- K2Al2S3Te (#5): PET-OMat-S (machine-learned potential) minimum optical phonon frequency ω_min at the Γ point (imaginary modes negative) 49.32 cm-1
- BaSiAs2O8 (#12): SevenNet-0 (machine-learned potential) minimum optical phonon frequency ω_min at the Γ point (imaginary modes negative) 62.52 cm-1
- strontium lead oxide (SrPbO3) (#221): DFT-PBEsol minimum optical phonon frequency ω_min at the Γ point (imaginary modes negative) -109.4 cm-1
- Ga7AlTe2Se6 (#156): PET-MAD-S 1.6+D3(BJ) (machine-learned potential) minimum optical phonon frequency ω_min at the Γ point (imaginary modes negative) 12.54 cm-1
- Ti6Al2O (Fm-3m): SevenNet-0 (machine-learned potential) minimum optical phonon frequency ω_min at the Γ point (imaginary modes negative) 49.78 cm-1
- phenanthrene (C14H10): HSE06+D3(BJ) minimum optical phonon frequency ω_min at the Γ point (imaginary modes negative) 31.85 cm-1
- Cr3Si (Fm-3m): optB86b-vdW minimum optical phonon frequency ω_min at the Γ point (imaginary modes negative) 178.6 cm-1
- Mg3In2Sn3 intermetallic (#71): PET-OMAD-S (machine-learned potential) minimum optical phonon frequency ω_min at the Γ point (imaginary modes negative) 26.41 cm-1